DFT results

## amorphous Al2O3 surface with an OH density of 7.2 nm⁻², reaction O-H* + RuCpEt(CO)2 → O-RuEt(CO)2* + CpH (RuCpEt(CO)2 = dicarbonyl(cyclopentadienyl)(ethyl)ruthenium), 1.11 nm² supercell
r2SCAN+rVV10 results
remark: this method missed its lab check on barriers; a higher saddle may lie on the way; includes a surface proton's move; one patch of a glass that a learned potential made; the slab has a lower form
activation energy Ea referenced to the adsorbed state: 1.28 eV

## α-cristobalite SiO2(101) surface with a single-silanol density of 4.9 nm⁻², reaction O-H* + AlMe2Cl → O-AlMeCl* + CH4 (first ligand exchange), 1.63 nm² surface cell
HSE06-D3(BJ)//r2SCAN+rVV10 results
remark: r2SCAN+rVV10 missed its lab check on barriers
Ea (relative to the adsorbed state): 0.70 eV
ETS relative to separated reactants: -0.79 eV
ΔE‡_rev (adsorbed products): 2.16 eV